First-principles data

At the HSEsol level, an ultrathin sheet of Sb$_2$SeTe$_2$ (space group R$\bar{3}$m) (1-layer) (remark: doubtful) shows an ionization potential of 5.19 eV.
At the rev-vdW-DF2 level, an ultrathin sheet of SnBiSbTe$_4$ (space group R3m) (1-layer) shows an ionization potential of 5.17 eV.
At the r2SCAN level, a KSbS$_2$(001) slab (space group C2/c) (5.9 Å thick film) shows an ionization potential of 5.08 eV.
According to PBEsol, a GeSiO$_4$(001) slab (space group P$\bar{4}$2$_1$m) (16.7 Å thick film) has an ionization potential of 6.37 eV.